{"compound": "clean tungsten (110) surface", "system": "reaction HfCp2Me2 → Hf(C5H5)2Me* + Me* (HfCp2Me2 = bis(cyclopentadienyl)dimethylhafnium) at a full inhibitor layer of 3-hexyne (bound by hexyne → C6H9* + ½ H2; 3.4 per nm²), less one molecule per cell,, 1.48 nm² cell, gas at 10 Pa", "method": "transition-state theory on r2SCAN+rVV10", "remark": "not checked against measurements; from a constrained structure, not a true saddle; other bonds change too; with estimated vibrations", "base-10 logarithm of the reverse rate coefficient in s⁻¹ at 250 °C": -1.2}